Calculated properties

A neutral Cr vacancy (14-fold site) in V2Cr3 [I4/mmm] (25-atom cell, V-rich) was studied in SCAN+rVV10 (remark: doubtful: it includes the strain energy of another functional's geometry), where its formation energy E<sub>f</sub> equals 3.44 eV.
Neutral Sc<sub>Ru</sub> in rhombohedral Sc<sub>4</sub>RuRh<sub>2</sub>Sn [No. 166] (supercell size: 32 atoms, reference: pure elements) was studied in r2SCAN+SOC (remark: doubtful: it includes the strain energy of another functional's geometry), where its formation energy E<sub>f</sub> equals 2.32 eV.
Neutral V<sub>In</sub> in triclinic InGaTe<sub>3</sub> [No. 1] (supercell size: 30 atoms, reference: pure elements) was studied in r2SCAN+D4, where its formation energy E<sub>f</sub> equals 1.99 eV.
Neutral Pb<sub>Cd</sub> in monoclinic SrPbCdO<sub>2</sub>Cl<sub>2</sub> [No. 8] (supercell size: 28 atoms, reference: pure elements) was studied in HSE06 (remark: doubtful: it includes the strain energy of another functional's geometry), where its formation energy E<sub>f</sub> equals 0.98 eV.
Within PBEsol, neutral V<sub>I</sub> in rhombohedral LiNi<sub>2</sub>IO<sub>6</sub> [No. 146] (supercell size: 40 atoms, reference: pure elements) (remark: doubtful) is found to have a formation energy E<sub>f</sub> of 3.44 eV.
Within r2SCAN+SOC, neutral V<sub>Te</sub> in hexagonal HfZrCTe [No. 186] (supercell size: 32 atoms, reference: pure elements) is found to have a formation energy E<sub>f</sub> of 2.84 eV.
Neutral N<sub>i</sub> in tetragonal Ti<sub>2</sub>CrCN<sub>2</sub> [No. 107] (supercell size: 30 atoms, reference: pure elements) was studied in MACE-MPA-0 (machine-learned potential) (remark: not the ground state), where its formation energy E<sub>f</sub> equals 1.97 eV.
Neutral B<sub>i</sub> in trigonal Ta<sub>4</sub>Nb<sub>2</sub>C<sub>3</sub> [No. 156] (supercell size: 36 atoms, reference: pure elements) was studied in PBEsol, where its formation energy E<sub>f</sub> equals -0.43 eV.
Within vdW-DF2, neutral V<sub>Hg</sub> (site 3 of 3) in triclinic Cd<sub>4</sub>Hg<sub>3</sub>Te<sub>7</sub> [No. 1] (supercell size: 28 atoms, reference: pure elements) is found to have a formation energy E<sub>f</sub> of 1.14 eV.
Neutral V<sub>Ca</sub> in tetragonal Sr<sub>2</sub>CaAg<sub>2</sub> [No. 127] (supercell size: 30 atoms, reference: pure elements) was studied in HSE06 (remark: doubtful: it includes the strain energy of another functional's geometry), where its formation energy E<sub>f</sub> equals 0.78 eV.
Within r2SCAN, neutral V<sub>Ge</sub> (site 6 of 6) in triclinic Ge<sub>6</sub>STe<sub>5</sub> [No. 1] (supercell size: 24 atoms, reference: pure elements) (remark: doubtful: it includes the strain energy of another functional's geometry) is found to have a formation energy E<sub>f</sub> of -0.02 eV.
Neutral V<sub>W</sub> (site 1 of 2) in orthorhombic TaW<sub>3</sub>S<sub>8</sub> [No. 44] (supercell size: 24 atoms, reference: pure elements) was studied in HSE06+D3(BJ) (remark: doubtful: it includes the strain energy of another functional's geometry), where its formation energy E<sub>f</sub> equals 6.95 eV.
Within HSE06, neutral W<sub>Si</sub> (site 1 of 2) in rhombohedral W<sub>2</sub>TiSi<sub>2</sub>C<sub>5</sub> [No. 160] (supercell size: 40 atoms, reference: pure elements) (remark: doubtful: it includes the strain energy of another functional's geometry) is found to have a formation energy E<sub>f</sub> of 1.60 eV.
Within HSE06, neutral V<sub>Ga</sub> (next to 1 N) in monoclinic Ga<sub>5</sub>AlN<sub>3</sub>P<sub>3</sub> [No. 8] (supercell size: 36 atoms, reference: pure elements) (remark: doubtful: it includes the strain energy of another functional's geometry) is found to have a formation energy E<sub>f</sub> of 3.86 eV.
Neutral Vac<sub>Nb</sub> (site 3 of 3) in trigonal Nb<sub>3</sub>V<sub>2</sub>C<sub>2</sub>N<sub>3</sub> [No. 156] (supercell size: 40 atoms, reference: pure elements) was studied in PBEsol, where its formation energy E<sub>f</sub> equals 4.16 eV.
Within SevenNet-l3i5 (machine-learned potential), neutral Li<sub>i</sub> in argyrodite Li<sub>6</sub>PO<sub>5</sub>Br (supercell size: 52 atoms, reference: pure elements) is found to have a formation energy E<sub>f</sub> of 0.81 eV.